Computed values

Crystal	Space group	System	Theory	Remark	Result
ordered In2Sn0.5Ge0.5S	I-4	-	GGA-PBEsol	-	ΔEf -0.19 eV atom⁻¹
PbRhTiLi	F-43m	-	rMS-RPBEl	doubtful	effective mass of electrons 7.74 mₑ
Al2Mg2CaSe6	P1	-	GGA-PBEsol	-	ΔEf -1.10 eV atom⁻¹
Ag2Ga2SSe3	C2	+0.8% biaxial strain in the (001) plane	DD-r2SCANH	-	calculated VBM–CBM gap 1.77 eV